DFT results

SrPu2S4 [Cmcm] | r2SCAN+rVV10 shifted to the HSE06 gap | refractive index at 589 nm (along a): 1.98 | refractive index at 589 nm (along b): 2.61 | refractive index at 589 nm (along c): 2.48
Ba8Ag2AuN [P2/m] | r²SCAN | resistivity times mean free path along worst axis: 57.4 ×10⁻¹⁶ Ω m² | spin polarisation of current: -3 %
alpha-TbB3O6 | r2SCAN shifted to the HSE06 gap | refractive index at 589 nm (at 16° from c): 1.71 | refractive index at 589 nm (at 52° from a): 1.76 | refractive index at 589 nm (along b): 1.78
Zr5Rh2In4 [Pbam] | r²SCAN | bulk modulus: 119 GPa